Crystal  Symmetry  Case  Method  Remark  Result
amorphous HfO2 sandwiched between two Ru(0001) electrodes  -  Hf atom (bonded to 5 O at 2.09 to 2.15 Å and 2 Ru at 2.86 to 3.27 Å; 2.0 Å from the defect's centre; 2.6 Å into the amorphous HfO2 from the electrode's outer plane) at an O vacancy (2.2 Å into the amorphous HfO2 from the electrode's outer plane) in a stack  PBEsol ΔSCF on r²SCAN geometries  atoms' shifts narrowly missed their lab check; one small model of the interface; the stack has a lower, rebuilt form; includes a wider rearrangement of the stack; a final state screened by an electron from the metal, up to 1 eV under the poorly screened one; the oxide's binding energies are probably too high  Fermi-referenced Hf 4f binding energy of the solid minus the vacuum-referenced value for HfF4 gas -9.13 eV
Ru (0001), bare  -  pentakis(dimethylamido)tantalum adsorbed on a full inhibitor layer of acetic acid (bound by AcOH → C2H3O2* + ½ H2; 7.6 per nm²), less one molecule per cell,, 1.57 nm² cell  r²SCAN+rVV10  -  closest-contact distance r_min from adsorbate H to inhibitor H 2.27 Å; z(Ta, precursor) − z(top heavy atom, undisturbed layer) 4.4 Å; q_Bader of the adsorbed molecule 0.01 e
unsupported 5-cation-layer (111) slab cleaved from ferroelectric o-HfO2 (Pca21)  -  polar axis c, 1×2 cell, with 1 × (F⁻ added on the positive face and O replaced by F on the negative face) per 90 Å² cell  one-shot HSE06 on r²SCAN+rVV10 orbitals and geometries  not checked against measurements  relative energy of the parent bulk polymorph, referenced to bulk monoclinic P21/c 71.9 meV per cation; ionisation energy minus that of the adsorbate-free film (taken from the bulk valence band edge, mean of both sides) 0.17 eV
adsorbate-free AlN(10-10)  -  etch step Br2(g) → Br (on 1 Al and 1 N) + Br (on 1 Al) (Br2 breaking its Br-Br bond), 0.93 nm² cell  RPBE//r²SCAN+rVV10  not checked against measurements; a lower path may exist  activation barrier relative to the adsorbed reactants 0.20 eV; transition state energy ETS referenced to the free reactants -0.73 eV; Ea,rev 0.97 eV
silylated SiO2 (α-cristobalite, (101) face) with 2.4 –OSi(CH₃)₃ and 2.4 residual OH per nm²  -  O atom (in C2HF3O2; bonded to H and C) of reacted CF3COOH (turned into C3H4F3O2 (with CH3 from the slab, on Si)), coverage 0.61 per nm²  PBEsol ΔSCF on r²SCAN+rVV10 geometries  its lab check passed, but had no case like this; one of several forms of this termination; other products may be lower  binding energy Eb of the oxygen 1s level with respect to the vacuum level of the surface without adsorbates (calibrated to one measured line) 538.36 eV; O 1s CLS relative to the substrate component 1.14 eV
C replacing O, with added F, close to the interface of the a-SiO2/a-InGaZnO4 heterostructure, model no. 2  -  6.6 Å into the amorphous InGaZnO4 from interface 1  HSE06  one site in one model  total spin magnetisation in charge state +3 0.00 μ_B
InGaZnO4 in the amorphous phase  -  O atom (bonded to 2 In, 1 Ga and 1 Zn; 3.16 Å from the defect) (the lower in coupling of 2 such) at an O vacancy holding one H (charge -1; as H on metal; the missing O was bonded to 1 Ga and 3 Zn; nearest metals Zn at 1.8 Å, Zn at 1.9 Å, Zn at 2.0 Å, Ga at 3.0 Å and In at 3.3 Å)  LAK on r²SCAN geometries  such values missed their lab check; a learned potential made the glass; it may ionize in a larger cell; metals trap two of the electrons, and in HSE06 such forms are almost never as stable as charge +1  ¹⁷O NMR quadrupolar coupling parameter C_Q -2.78 MHz
wurtzite gallium mononitride  P63mc  Na_Ga, charge -1, spin 1/2, about Cs symmetry, nucleus: Ga with 4 N at 1.94 to 1.95 Å, 3.43 Å from the atom with the most spin  r²SCAN on HSE06 geometries  the isotropic part lacks core polarization; in a test radical the isotropic part was over 25% off the all-electron value  isotropic hyperfine parameter a(⁶⁹Ga) -12.5 MHz; ⁶⁹Ga anisotropic hyperfine parameter b (A∥ = a + 2b) 0.53 MHz